First-principles data

AgCu3Mo2Te8 (#5) / DFT (r2SCAN) / volume 29.9 A^3/atom
K3BiO (#8), H in an interstitial position / r2SCAN+rVV10, against HSE06's band edges / donor depth below Ec 0.81 eV / energy of the defect's acceptor level (E_VBM = 0) 0.43 eV / depth of the defect's deepest level from the nearer band edge 0.43 eV / H⁺ interstitial formation energy at the valence band edge 0.58 eV
Li2CaC3 (I4/mmm) / DFT (r2SCAN) / theoretical electronic band gap 0.87 eV
NbSeS (#164) / r2SCAN+rVV10 (remark: the magnetic order is undecided) / highest magnetic moment on any atom 0.45 μB / magnetization 0.15 T / absolute spin polarisation at the Fermi level 65 % / energy gain of the FM state over the most stable alternative spin configuration 1 meV per magnetic atom
RbNi6In4 (P-3m1) / r2SCAN+rVV10 / bulk modulus B 48 GPa
PbBi25MnThSe18S3 (#1) / r2SCAN+rVV10 (remark: the magnetic order is undecided) / energy gain of the FM state over the most stable alternative spin configuration 0.0 meV per magnetic atom
Th3As (#57) / DFT (r2SCAN) / rigidity modulus 30 GPa / Young's modulus 79 GPa
double perovskite Sr2AlNbO6, ion: H, by: interstitial, directions: 3 / HSE06 (on a learned potential's structures, which DFT didn't relax again where its forces were small, with any size correction from that potential's own relaxations, and in HSE06's lattice) / 3D migration barrier of interstitial H (HSE06) 0.61 eV
alpha-Sn / DFT (r2SCAN) / density 5.57 g/cc / DOS(EF) 0.016 per eV per atom [measured: density = 5.75 g/cm³ (grey, diamond, 298 K)]
CsBa2AlO4 (P213) / DFT (r2SCAN) / density 5.47 g/cc / E_coh 5.18 eV per atom
LiGdHg7Cd7Te8Se8 (#6) / r2SCAN+rVV10 / ΔEf -0.53 eV per atom
ilmenite-type LiAsO3 (#148) / r2SCAN+rVV10 / density 4.61 g/cc / energy above the convex hull of competing phases -55 meV/atom / E_coh 4.42 eV per atom [measured: LiAsO3 (C2/c): density = 3.66 g/cm³ (single crystal, pycnometry)]